Simulation summary

monoclinic PdNa2F4 (space group P2_1/c) was studied in vdW-DF-C09, where its E_f equals -2.27 eV per atom.